Computed values

| formula | system | functional | remark | result |
|---|---|---|---|---|
| wurtzite AlN with Y on 16.7% of the cation sites, with the dopants filling adjacent basal planes in turn | stress-free, Al40Y8N48 cell, lowest unconstrained path found for polarization reversal in 48 formula units | r²SCAN | not checked against measurements | activation barrier for ferroelectric switching 50.7 meV per formula unit |
| wet-etch step in which aqueous OH⁻ breaks the Ge-Sn bond of the GeSn cluster model Ge(OH)3-SnH3 | 3 further explicit waters, etchant at 1 mol/L, associative path | ωB97M-V/SMD//B3LYP-D4 | this method missed its lab check | electronic energy of the pre-reaction complex with respect to the separated reactants -66.7 kJ/mol; electronic energy of the first transition state (Ge-O bond formation) relative to the separated reactants -44.9 kJ/mol; electronic energy of INT1 (adduct) relative to the isolated reactants -70.1 kJ/mol; ΔE(TS2, Ge–Sn cleavage) relative to separated reactants -27.1 kJ/mol; electronic energy ΔE of intermediate 2 (after bond scission, with a new group bound to the centre) referenced to the free reactants -45.7 kJ/mol; electronic energy of the third saddle point (H transfer) relative to the separated-reactant limit 11.6 kJ/mol |
| Si–O bond cleavage in Si(OSiH3)2F-OSiH3 (SiO2 cluster model) by HF with H3PO4 in aqueous solution | 3 further explicit waters, etchant at 1 mol/L, its parts already together, associative path | ωB97M-V/SMD//B3LYP-D4 | this method missed its lab check | Gibbs energy of activation at 25 °C taken as the largest increase from the reactants or any preceding minimum 60.0 kJ/mol; log10(k_Eyring/s⁻¹) per bond at 25 °C with 1 mol/L pre-associated etchant 2.3 |
| zinc-blende silicon carbide | point defect Bi(Si), charge +1, no free-carrier scattering, 1e20 defects/cm³ | r2SCAN + T-matrix and Boltzmann transport | this method missed its lab check on dopants that give free carriers | lattice thermal conductivity at 300 K with defect scattering from the mass difference only 170 W/m·K |